Crystal & Case & Method & Remark & Result \\
\hline
Si vacancy containing 4 H atoms close to the interface between Si$_{2}$N$_{2}$O and the underlying Si(001) & 3.5 Å from interface 1 on the Si side & HISS & one site in one model; a nearby site is lower; a lower state of another sort isn't counted; a broken-symmetry spin state; not checked against measurements & energy released on binding 4 free H atoms, E$_{F}$ = E$_{CBM}$ of Si 12.96 eV \\
Si vacancy containing 4 H atoms close to the interface between Si$_{3}$N$_{4}$ and the underlying Si(001) & 3.8 Å from interface 1 on the Si side & r²SCAN & one site in one model; not checked against measurements & passivation energy gain relative to 4 free H atoms (positive = bound), for charge +1 both with and without the added atoms 11.50 eV \\